Formula	Space group	Functional	Remark	Result
rhombohedral K3Au3Sb2 (potassium gold antimonide)	R-3m	PBEsol, harmonic	-	lowest optical phonon at Γ (negative if imaginary) by PBEsol 37 cm⁻¹; highest phonon at Γ without the LO shift by PBEsol 191 cm⁻¹; lowest phonon among the waves that double the cell (negative if imaginary) by PBEsol 19 cm⁻¹; most imaginary phonon (negative, or 0 if there is none) by PBEsol 0 cm⁻¹; top of the phonon spectrum by PBEsol 197 cm⁻¹; mean phonon frequency by PBEsol 89 cm⁻¹
orthorhombic ClF3	Pnma	PBEsol, harmonic	relaxed again to an a axis 10% longer than its try's	lowest optical phonon at Γ (negative if imaginary) by PBEsol -53 cm⁻¹; highest phonon at Γ without the LO shift by PBEsol 726 cm⁻¹; lowest phonon among the waves that double the cell (negative if imaginary) by PBEsol -47 cm⁻¹; most imaginary phonon (negative, or 0 if there is none) by PBEsol -53 cm⁻¹; top of the phonon spectrum by PBEsol 766 cm⁻¹
orthorhombic SrLaAu3 intermetallic	Cmcm	PBEsol, harmonic	-	lowest optical phonon at Γ (negative if imaginary) by PBEsol 27 cm⁻¹; highest phonon at Γ without the LO shift by PBEsol 140 cm⁻¹; lowest phonon among the waves that double the cell (negative if imaginary) by PBEsol 14 cm⁻¹; most imaginary phonon (negative, or 0 if there is none) by PBEsol 0 cm⁻¹; top of the phonon spectrum by PBEsol 148 cm⁻¹; mean phonon frequency by PBEsol 82 cm⁻¹